baddeleyite-type hafnium oxide, nitrogen at an interstitial site next to silicon at the hafnium position (N_{i}–Si_{Hf}), charge 0, spin 1/2, about C1 symmetry, nucleus: O with 1 N at 1.33 Å and 2 Hf at 2.14 to 2.15 Å, 1.33 Å from the atom with the most spin
functional: HSE06
remark: this charge is never the stable one
isotropic ¹⁷O hyperfine constant A_iso: -13.8 MHz
¹⁷O anisotropic HFCC A_aniso (A∥ = A_iso + 2A_aniso): -32.5 MHz
N↑ − N↓ in the atom's Voronoi cell: 0.178 electrons
s-projected spin magnetization within the atom's PAW sphere: 0.002 electrons
net p-electron spin within the atom's projector augmented-wave sphere: 0.137 electrons